[DFT-r2SCAN] Ca3MgNi8 in R3m: Ca 3d PDOS at EF (states/eV/Ca atom) = 0.23, Ni 3d PDOS at EF (states/eV/Ni atom) = 0.83
[DFT-r2SCAN] V2B in Fddd: V 3d PDOS at EF (states/eV/V atom) = 0.73, B 2p PDOS at EF (states/eV/B atom) = 0.044
[DFT-r2SCAN] orthorhombic LaHfCo6B4 in Pmmm, No. 47: La 5d PDOS at EF (states/eV/La atom) = 0.11, La 4f PDOS at EF (states/eV/La atom) = 0.029, Hf 5d PDOS at EF (states/eV/Hf atom) = 0.57, Co 3d PDOS at EF (states/eV/Co atom) = 0.22, B 2p PDOS at EF (states/eV/B atom) = 0.083
[DFT-r2SCAN] tetragonal La2MgAu3Ge4 in P-4m2, No. 115: La 5d PDOS at EF (states/eV/La atom) = 0.51, La 4f PDOS at EF (states/eV/La atom) = 0.12, Au 5d PDOS at EF (states/eV/Au atom) = 0.14, Ge 4s PDOS at EF (states/eV/Ge atom) = 0.048, Ge 4p PDOS at EF (states/eV/Ge atom) = 0.38
[DFT-r2SCAN] monoclinic Ta2Nb5Mo4 in C2/m, No. 12: Ta 5d PDOS at EF (states/eV/Ta atom) = 0.53, Nb 4d PDOS at EF (states/eV/Nb atom) = 0.72, Mo 4d PDOS at EF (states/eV/Mo atom) = 0.64
[DFT-r2SCAN] orthorhombic Pd4Cu3Sb in Pmma, No. 51: Pd 4d PDOS at EF (states/eV/Pd atom) = 0.23, Cu 3d PDOS at EF (states/eV/Cu atom) = 0.13, Sb 5s PDOS at EF (states/eV/Sb atom) = 0.065, Sb 5p PDOS at EF (states/eV/Sb atom) = 0.50
[r2SCAN+rVV10] monoclinic Rb3ThPu2S6 in C2/m, No. 12: Th 6d PDOS at EF (states/eV/Th atom) = 0.41, Th 5f PDOS at EF (states/eV/Th atom) = 0.13, Pu 6d PDOS at EF (states/eV/Pu atom) = 0.23, Pu 5f PDOS at EF (states/eV/Pu atom) = 3.12, S 3p PDOS at EF (states/eV/S atom) = 0.036
[DFT-r2SCAN] tetragonal Mn2TiGa in P4/mmm, No. 123: Mn 3d PDOS at EF (states/eV/Mn atom) = 0.47, Ti 3d PDOS at EF (states/eV/Ti atom) = 0.32, Ga 4s PDOS at EF (states/eV/Ga atom) = 0.044, Ga 4p PDOS at EF (states/eV/Ga atom) = 0.15
[r2SCAN+U] orthorhombic Na3Pu2F8 in Cmmm, No. 65: Pu 6d PDOS at EF (states/eV/Pu atom) = 0.043, Pu 5f PDOS at EF (states/eV/Pu atom) = 2.58, F 2p PDOS at EF (states/eV/F atom) = 0.013
[DFT-r2SCAN] monoclinic Ag3GeSe2S2 in C2, No. 5: Ag 4d PDOS at EF (states/eV/Ag atom) = 0.62, Ge 4s PDOS at EF (states/eV/Ge atom) = 0.009, Ge 4p PDOS at EF (states/eV/Ge atom) = 0.045, Se 4p PDOS at EF (states/eV/Se atom) = 1.53, S 3p PDOS at EF (states/eV/S atom) = 1.05
[DFT-r2SCAN] V8W3Al in R3m: V 3d PDOS at EF (states/eV/V atom) = 0.97, W 5d PDOS at EF (states/eV/W atom) = 0.62, Al 3p PDOS at EF (states/eV/Al atom) = 0.099
[r2SCAN+rVV10] AgAuBi6 in R-3: Ag 4d PDOS at EF (states/eV/Ag atom) = 0.062, Au 5d PDOS at EF (states/eV/Au atom) = 0.086, Bi 6s PDOS at EF (states/eV/Bi atom) = 0.031, Bi 6p PDOS at EF (states/eV/Bi atom) = 0.58
[r2SCAN+rVV10] trigonal EuMg5Bi2Sb2 in P-3m1, No. 164: Eu 5d PDOS at EF (states/eV/Eu atom) = 0.017, Eu 4f PDOS at EF (states/eV/Eu atom) = 0.47, Bi 6s PDOS at EF (states/eV/Bi atom) = 0.00, Bi 6p PDOS at EF (states/eV/Bi atom) = 0.005, Sb 5s PDOS at EF (states/eV/Sb atom) = 0.00, Sb 5p PDOS at EF (states/eV/Sb atom) = 0.019
[DFT-r2SCAN] orthorhombic Sr2AuSn3 in Fmmm, No. 69: Sr 4d PDOS at EF (states/eV/Sr atom) = 0.27, Au 5d PDOS at EF (states/eV/Au atom) = 0.046, Sn 5s PDOS at EF (states/eV/Sn atom) = 0.017, Sn 5p PDOS at EF (states/eV/Sn atom) = 0.22
[DFT-r2SCAN] LiSr2PtN2 in Pmmm: Sr 4d PDOS at EF (states/eV/Sr atom) = 0.081, Pt 5d PDOS at EF (states/eV/Pt atom) = 0.33, N 2p PDOS at EF (states/eV/N atom) = 0.17
[DFT-r2SCAN] rhombohedral Ti3V3Sb2 in R32, No. 155: Ti 3d PDOS at EF (states/eV/Ti atom) = 1.33, V 3d PDOS at EF (states/eV/V atom) = 1.22, Sb 5s PDOS at EF (states/eV/Sb atom) = 0.011, Sb 5p PDOS at EF (states/eV/Sb atom) = 0.094
[DFT-r2SCAN] YZr3N4 in Cmmm: Y 4d PDOS at EF (states/eV/Y atom) = 0.26, Zr 4d PDOS at EF (states/eV/Zr atom) = 0.52, N 2p PDOS at EF (states/eV/N atom) = 0.096
[DFT-r2SCAN] Sc8CS4 in R-3m: Sc 3d PDOS at EF (states/eV/Sc atom) = 0.61, C 2p PDOS at EF (states/eV/C atom) = 0.065, S 3p PDOS at EF (states/eV/S atom) = 0.026
[DFT-r2SCAN] orthorhombic LaMnSi2 in Cmcm, No. 63: La 5d PDOS at EF (states/eV/La atom) = 0.35, La 4f PDOS at EF (states/eV/La atom) = 0.090, Mn 3d PDOS at EF (states/eV/Mn atom) = 0.53, Si 3p PDOS at EF (states/eV/Si atom) = 0.15
[DFT-r2SCAN] BaPt2As2 in C2/m: Ba 5d PDOS at EF (states/eV/Ba atom) = 0.11, Pt 5d PDOS at EF (states/eV/Pt atom) = 0.029, As 4s PDOS at EF (states/eV/As atom) = 0.001, As 4p PDOS at EF (states/eV/As atom) = 0.049
[DFT-r2SCAN] Sc2Co5InB2 in P4/mbm: Sc 3d PDOS at EF (states/eV/Sc atom) = 0.34, Co 3d PDOS at EF (states/eV/Co atom) = 0.32, In 5s PDOS at EF (states/eV/In atom) = 0.008, In 5p PDOS at EF (states/eV/In atom) = 0.079, B 2p PDOS at EF (states/eV/B atom) = 0.14
[DFT-r2SCAN] monoclinic Fe3Pd2Pt2 in C2/m, No. 12: Fe 3d PDOS at EF (states/eV/Fe atom) = 0.71, Pd 4d PDOS at EF (states/eV/Pd atom) = 0.32, Pt 5d PDOS at EF (states/eV/Pt atom) = 0.30
[DFT-r2SCAN] Ta2NiIr in I4/mmm: Ta 5d PDOS at EF (states/eV/Ta atom) = 0.78, Ni 3d PDOS at EF (states/eV/Ni atom) = 0.32, Ir 5d PDOS at EF (states/eV/Ir atom) = 0.36
[r2SCAN+rVV10] tetragonal Sr2AgAu3Sb4 in P-4m2, No. 115: Sr 4d PDOS at EF (states/eV/Sr atom) = 0.17, Ag 4d PDOS at EF (states/eV/Ag atom) = 0.074, Au 5d PDOS at EF (states/eV/Au atom) = 0.11, Sb 5s PDOS at EF (states/eV/Sb atom) = 0.039, Sb 5p PDOS at EF (states/eV/Sb atom) = 0.44